First-principles data

Compound & Symmetry & System & Method & Remark & Result \\
\hline
NbMoSe₂S₂ & #187 & superlattice, 4/4 stacking & PBE+D3(BJ) & - & calculated density 5.925 g cm⁻³; average nearest-neighbor distance ⟨d_NN⟩ 2.485 Å; cell length a 3.285 Å; c-axis length 24.64 Å; average distance from Se to its 3 nearest neighbors 2.556 Å; average distance from S to its 3 nearest neighbors 2.438 Å \\
SnS₂ & - & 2D sheet, 180°-twisted bilayer, S-on-Sn stacking & r²SCAN+D3(BJ) & - & EA 5.28 eV \\
Ti₂CoRuPt₂Cu₂ & #47 & superlattice, 1/1 stacking & SevenNet-l3i5 (machine-learned potential) & - & volume per atom 13.8 Å^3/atom \\
Cr₂S₂Se & - & 2D sheet & HSE & doubtful: this k-mesh is coarse for a metal & vacuum work function 5.76 eV \\
ZrTiSi₂N₄O₂ & #1 & superlattice, 1/1 stacking & GGA-PBEsol & - & electron band mass 2.54 m_0 \\
PbCdSeS & #160 & - & LDA & - & hole conductivity effective mass (directional harmonic mean) 0.414 m_0 \\
CoPt₂Cu₃ & #156 & - & GGA-PBEsol & - & average DOS within approximately ±0.4 eV of the Fermi level 0.697 states/eV per atom; spin polarization near E_F -47.55 %; maximum spin magnetic moment on a single atom 1.750 μB \\
Hf₂N₂IBr & - & 2D sheet & PET-MAD-S 1.6+D3(BJ) (machine-learned potential) & - & ΔE_f -1.87 eV per atom \\
Cu₂TaNbO₆ & #148 & superlattice, 1/1 stacking & MACE-MPA-0 (machine-learned potential) & - & ΔE_f -2.05 eV per atom \\
ordered In₀.₅Ga₀.₅Se & - & 2D sheet, 2L, θ = 180°, Se-over-hollow registry & r²SCAN+rVV10 & doubtful & EA 4.63 eV \\
ThNBr & #129 & - & PET-MAD-S 1.6 (machine-learned potential) & - & C44 30.66 GPa; Hill-averaged Poisson ratio 0.204; polycrystalline P-wave velocity 3.564 km/s; polycrystalline transverse sound velocity 2.174 km/s; elastic-constant Debye temperature T_D 255.8 K \\
Sb2SeTe2 & - & sheet, two layers, parallel, Te over Sb & PBE+D3 & doubtful & EA 4.90 eV \\
SiSSe & - & 2D sheet, parallel bilayer, Se-on-Se stacking & r²SCAN+D3(BJ) & - & calculated minimum direct energy gap 1.555 eV \\
BiSbSTe₂ & - & 2D sheet & RPBE+D3 & - & ΔE_f -0.21 eV per atom \\
GaSe & - & 2D sheet, parallel bilayer, Se-on-Se stacking & r²SCAN+D3(BJ) & - & interlayer binding energy of the bilayer 0.167 J m-2 \\
SnMgSiGeN₄ & #8 & superlattice, 1/1 stacking & r²SCAN & - & electron band mass 0.60 m_0 \\
InS & - & 2D sheet, bilayer, parallel stacking, S above a hollow site & PW91 & - & calculated E_gap 1.35 eV \\
Rb₄KNaAu₂O₂ & #123 & superlattice, 1/1 stacking & GGA-PBEsol & - & C33 47.65 GPa; C44 9.51 GPa; Hill-averaged Poisson ratio 0.256; polycrystalline P-wave velocity 2.759 km/s; polycrystalline transverse sound velocity 1.580 km/s; elastic-constant Debye temperature T_D 168.9 K \\
CuPt-ordered Ga2AsSb & R3m & - & GGA-PBE & - & ΔE_f -0.22 eV per atom \\
MoSeTe & - & sheet, two layers, turned 180°, Te over Se & LDA & doubtful & E_vac − E_VBM 5.61 eV \\
ordered In₀.₅Ga₀.₅S & - & 2D sheet, bilayer, parallel stacking, S over Ga & HSE06@PBE & - & calculated minimum direct energy gap 2.261 eV \\
ordered GaTe₀.₅Se₀.₅ & - & 2D sheet, bilayer, parallel stacking, Se above a hollow site & PBE+D3(BJ) & doubtful & E_vac − E_VBM 4.81 eV \\
HfMoCN & #156 & superlattice, 1/1 stacking & r²SCAN & - & average DOS within approximately ±0.4 eV of the Fermi level 0.652 states/eV per atom \\
V2TaNbO8 & P-4m2 & 1 + 1 superlattice & GGA-PBEsol & - & ΔE_f -2.60 eV per atom \\